crystal & space group & method & result & observed \\
\hline
K2TeSe3 & P21/c & r2SCAN+rVV10 & density 3.55 g/cm^3; formation energy ΔE$_{cp}$ relative to the most competing phases 8 meV atom⁻¹; cohesive energy 2.91 eV/atom & - \\
Sc3Rh2In3 & P-62m & r2SCAN+rVV10 & density 7.29 g/cm^3; formation energy ΔE$_{cp}$ relative to the most competing phases 25 meV atom⁻¹; cohesive energy 4.79 eV/atom; electronic density of states at the Fermi level N(E$_F$) 0.56 per eV per atom & - \\
Na2ZnSnS4 & Pc & r2SCAN & density 2.97 g/cm^3; formation energy ΔE$_{cp}$ relative to the most competing phases 33 meV atom⁻¹; cohesive energy 3.33 eV/atom & - \\
Ta3Nb & P4/mmm & r2SCAN & density 14.63 g/cm^3; formation energy ΔE$_{cp}$ relative to the most competing phases 7 meV atom⁻¹; cohesive energy 7.58 eV/atom; electronic density of states at the Fermi level N(E$_F$) 1.27 per eV per atom & - \\
CuGa$_3$As$_2$Te$_2$ & P$\bar{4}$m2 & r2SCAN+rVV10 & density 5.70 g/cm^3; formation energy ΔE$_{cp}$ relative to the most competing phases 16 meV atom⁻¹; cohesive energy 3.40 eV/atom & - \\
AgInSiSe$_4$ & I$\bar{4}$ & r2SCAN & density 5.16 g/cm^3; formation energy ΔE$_{cp}$ relative to the most competing phases 1 meV atom⁻¹; cohesive energy 3.40 eV/atom & - \\
Li$_3$Ni$_4$SbO$_8$ & C2/m & r2SCAN+rVV10 & density 5.73 g/cm^3; formation energy ΔE$_{cp}$ relative to the most competing phases 37 meV atom⁻¹; cohesive energy 4.74 eV/atom & - \\
rock-salt BaO & Fm-3m & r2SCAN+rVV10 & density 6.06 g/cm^3; cohesive energy 5.37 eV/atom & density 6.09 g/cm³ (halite, calculated from molar volume), cohesive energy 983 kJ/mol, or 5.09 eV per atom (298 K, standard enthalpy of atomisation) \\